| Compound | Symmetry | Case | Theory | Remark | Result |
|---|---|---|---|---|---|
| BiAsSe(110) surface | Pnma | 8.7 Å slab | r2SCAN meta-GGA | - | ionization energy 4.9 eV |
| InGaSTe | P-6m2 | bismuth-for-tellurium substitution, 1 of 8 replaced | r²SCAN+D3(BJ)-ATM | doubtful: the moment doesn't fit the electron count, so bands are partly filled on this k-mesh | cell spin magnetic moment 0.626 μ_B; maximum atom-resolved spin moment 0.213 μ_B |
| Cu2CdSnSeTe3 | Cm | lead-for-copper substitution, 1 of 8 replaced | HSE06 hybrid DFT | doubtful | computed widest band gap in the vicinity of the Fermi level 0.440 eV |
| wolframite-type MgMoO4 | P2/c | Hf substituting for Mo, 1 in 4 | DD-r²SCANH | - | computed ε(lowest unoccupied) − ε(highest occupied) 2.747 eV; cell spin magnetic moment 2 μ_B; maximum atom-resolved spin moment 0.824 μ_B |
| CuAg3Cd2Ge2Te8 | C2 | - | GGA-PBEsol | - | volume per atom 30 Å³/atom |
| Cu4SiGeSe6 | Cm | - | r2SCAN meta-GGA | - | E_form -0.3 eV atom⁻¹ |
| Cs2TlAs(010) surface | P21/m | 5.0 Å slab | r2SCAN meta-GGA | - | computed bandgap energy 0.7 eV |
| LaPtAs | I41md | - | GGA-PBEsol | - | volume per atom 22 Å³/atom |